| Compound | Space group | Functional | Result |
|---|---|---|---|
| zircon-type BNbO4 | - | AFQMC on the volume (against r²SCAN) | correction by AFQMC to the volume -1.0 % |
| CaO3 | P-421m | HSE | computed band gap 4.95 eV |